Computed values

1. ReAg2Cl6 (space group R-3), nanosheet, 2L: DFT (PBE) calculated energy band gap 0.90 eV
2. Li4H3ZnN3 (space group Imm2): revPBE (remark: doubtful: it includes the strain energy of another functional's geometry) formation enthalpy -0.31 eV atom⁻¹
3. CoFe2 (space group Cmmm), (010) face, film thickness 17.6 Å: DFT-LDA magnetic moment per atom 2.25 μB per atom
4. ZnI2 (space group P4_2/nmc), nanosheet, 3L: SevenNet-0+D3(BJ) (machine-learned potential) cleavage energy E_cl 0.22 J/m2
5. Ti3CN2 (space group P-3m1): DFT (PBEsol) DOS within ~0.4 eV of E_F 0.369 states/eV per atom
6. RuPtGeSi (space group P21), (001) surface, 14.7 Å film: PET-OMat-S (machine-learned potential) surface energy γ 1.00 J/m2
7. ordered Cd0.5Hg0.5ZrS3 (space group R32): DFT (PBEsol) calculated energy band gap 0.79 eV
8. ordered Ta0.5Nb0.5C (space group P-6m2), P_C center, 25% P substitution: DFT-LDA DOS within ~0.4 eV of E_F 0.458 states/eV per atom